Q: What does DFT (PBE) give for the (11-20) surface plane of Mg2AsI (space group R3m, no. 160) (thickness t = 11.2 Å)?
A: The VBM depth below vacuum is 4.9 eV.

In experiments on the (110) surface of GaAs (F-43m), the ionisation energy is 5.56 eV (single crystal, (110) face, cleaved surface, photoelectric yield).
Task: estimate the DFT (PBEsol) result for the (110) surface of zinc-blende GaAs (space group F-43m) (16.3 Å film).
Answer: VBM depth below vacuum 4.9 eV

Task: estimate the revTPSS result for the (001) surface of Pb3SSe2 (space group Immm) (19.2 Å film).
Answer: VBM depth below vacuum 4.5 eV

Task: estimate the HSEsol result for a two-dimensional crystal of BN (space group P-6m2, no. 187) (3-layer-thick film).
Answer: VBM depth below vacuum 6.6 eV

Q: What does DFT (PBE) give for the (11-20) surface of Si2CGe (space group P3m1) (7.0 Å film)?
A: The VBM depth below vacuum is 4.5 eV.

Q: What does DFT (PBE) give for the (100) surface plane of BaTe3 (space group P-421m, no. 113) (thickness t = 11.9 Å)?
A: The VBM depth below vacuum is 4.2 eV.

Task: estimate the r2SCAN meta-GGA result for the (100) surface plane of MgFeF4 (space group Cmmm, no. 65) (thickness t = 10.0 Å).
Answer: VBM depth below vacuum 4.5 eV

Task: estimate the rev-vdW-DF2 result for a sheet of HSnPO3 (space group Cc) (2 layers).
Answer: VBM depth below vacuum 6.2 eV

Task: estimate the SCAN result for the (11-20) surface plane of NaSbSeTe (space group R3m, no. 160) (thickness t = 10.6 Å).
Answer: VBM depth below vacuum 4.7 eV

Q: What does DFT-LDA give for the (001) surface plane of alpha-cristobalite GeO2 (thickness t = 10.8 Å)?
A: The VBM depth below vacuum is 8.3 eV.

As measured, SiO2 (amorphous) has an ionisation energy of 9.4 eV.
Q: What does DFT (PBEsol) give for the (110) surface plane of orthorhombic tridymite (SiO2) (space group C2221, no. 20) (thickness t = 4.4 Å)?
A: The VBM depth below vacuum is 8.4 eV.

Q: What does HSE06@PBE give for the (010) surface plane of KLiAu2S2 (space group Amm2, no. 38) (thickness t = 11.7 Å) (remark: doubtful: the cells may differ in a second way, such as a distortion that only some of them made, so their differences needn't come from the stated change)?
A: The VBM depth below vacuum is 5.2 eV.